DFT results

Formula, Symmetry, Case, Method, Remark, Isotropic ¹⁷⁷Hf hyperfine coupling a [MHz], Axial ¹⁷⁷Hf hyperfine coupling b (A∥ = a + 2b) [MHz]
monoclinic HfO2, "P21/c, monoclinic", "pair made of Nb substituting for Hf and a native O interstitial (Nb_{Hf}–O_{i}), charge -2, spin 1/2, about C1 symmetry, nucleus: Hf with 8 O at 2.07 to 2.53 Å, 3.37 Å from the atom with the most spin", DD-PBE0 on HSE06 geometries, hardly checked against measurements for such a metal; the isotropic part lacks core polarization, 21.4, -0.41